Calculated properties

| Crystal | Symmetry | System | Functional | Remark | Result |
|---|---|---|---|---|---|
| K2TaBiO6 | P4/mmm | - | PBE | doubtful | density of states within about 0.2 eV of the Fermi level 0.219 states/eV per atom |
| tetragonal AsBiO6Pb2 | #123 | - | PBEsol | - | density of states within about 0.2 eV of the Fermi level 0.163 states/eV per atom |
| HfMoCN | P3m1 | -2.4% biaxial strain in the (0001) plane | PBEsol | - | density of states within about 0.2 eV of the Fermi level 0.640 states/eV per atom; mean Fermi velocity 3.374 10⁵ m/s; energy relative to the unstrained cell 15.75 meV/atom; mean in-plane stress, positive in tension -9.980 GPa |
| orthorhombic Ag3Fe | #25 | - | PBE | - | density of states within about 0.2 eV of the Fermi level 0.812 states/eV per atom; spin polarisation near the Fermi level -67.62 %; largest spin moment on one atom 2.978 μB |
| Hf5C2N3 | R-3m | -3% biaxial strain in the (0001) plane | LDA | - | density of states within about 0.2 eV of the Fermi level 0.226 states/eV per atom |
| trigonal BaCOSi | #156 | - | LDA | - | density of states within about 0.2 eV of the Fermi level 0.816 states/eV per atom; mean Fermi velocity 2.368 10⁵ m/s |
| body-centered cubic metallic silver | - | - | PW91 | - | density of states within about 0.2 eV of the Fermi level 0.282 states/eV per atom; mean Fermi velocity 14.01 10⁵ m/s; elastic constant C11 87.48 GPa; elastic constant C12 94.94 GPa; elastic constant C44 58.20 GPa |
| monoclinic Ge2NiPt3Si2 | #6 | - | r2SCAN | - | density of states within about 0.2 eV of the Fermi level 0.281 states/eV per atom |
| hexagonal GaNi6Si2 | #189 | - | WC | - | density of states within about 0.2 eV of the Fermi level 0.564 states/eV per atom |
| 1T-tantalum(IV) selenide | - | - | r2SCAN+rVV10 | - | density of states within about 0.2 eV of the Fermi level 0.521 states/eV per atom; mean Fermi velocity 5.167 10⁵ m/s |
| cubic HfRh3 | #221 | at a pressure of 20 GPa | LDA | - | density of states within about 0.2 eV of the Fermi level 0.769 states/eV per atom; mean Fermi velocity 4.837 10⁵ m/s |
| cubic BaO3Ta | #221 | - | MS2 | - | density of states within about 0.2 eV of the Fermi level 0.243 states/eV per atom |
| cubic Co4MoNb | #216 | uniaxially strained by +3% along [111], zero transverse strain | PW91 | - | density of states within about 0.2 eV of the Fermi level 1.789 states/eV per atom |
| Fe2CoPd | R3m | - | PBE | - | density of states within about 0.2 eV of the Fermi level 0.898 states/eV per atom; mean Fermi velocity 2.845 10⁵ m/s; spin polarisation near the Fermi level -65.39 %; largest spin moment on one atom 2.828 μB |
| orthorhombic Se (elemental selenium) | #26 | at a pressure of 4 GPa | PBEsol | - | density of states within about 0.2 eV of the Fermi level 0.424 states/eV per atom; enthalpy relative to the P3221 structure 57.15 meV/atom |
| PdCo3Si4 | Pm | - | revPBE | - | density of states within about 0.2 eV of the Fermi level 0.417 states/eV per atom |